DFT results

Formula  Symmetry  Case  expt.  Functional  Result
Ga₂AlP₂Bi  I4̄m2  lattice parameters set to Ga₂AlP₂Sb values  -  r²SCAN0  theoretical minimum direct energy gap 1.498 eV
Sc₂TaAsO₈  Cmmm  -  -  N12  theoretical minimum direct energy gap 1.338 eV
ordered Al₀.₂₅In₀.₇₅P₀.₅As₀.₂₅Sb₀.₂₅  P1  +2% [010] uniaxial strain, lateral dimensions fixed  -  TASK  theoretical minimum direct energy gap 1.402 eV
ordered Mg₀.₅Hg₀.₅I  P6₃/mmc  -  -  HSE06  theoretical minimum direct energy gap 3.618 eV
Li₄OBr₂  I4/mmm  +1.5% uniaxial deformation along [110]  -  PBEsol  theoretical minimum direct energy gap 4.731 eV
BaAgP  P-6m2  -3% uniaxial strain along [0001]  -  HSE06  theoretical minimum direct energy gap 1.447 eV; strain energy per atom 6.560 meV atom⁻¹; uniaxial tensile stress (negative in compression) -2.622 GPa
ordered BeSnP₁.₅As₀.₅  C2  -  -  LDA  theoretical minimum direct energy gap 0.915 eV
rutile GeO₂  P4₂/mnm  +1% uniaxial deformation along [110]  unstrained GeO2 (rutile, P42/mnm): band gap = 4.6 eV  r²SCAN+D3(BJ)  theoretical minimum direct energy gap 2.543 eV